Simulation summary

PBE+D3(BJ) gives Mo2S8TiW in P3m1, No. 156 a density of states N(E) averaged over approximately E_F ± 0.4 eV of 0.131 states/eV per atom.
EAM (force field) predicts that Fe3Ni5Pt4 in Amm2, No. 38 (+1.5% biaxial strain in the (010) plane) has an elastic strain energy of 4.651 meV atom⁻¹ and an average in-plane stress (tensile positive) of 4.106 GPa.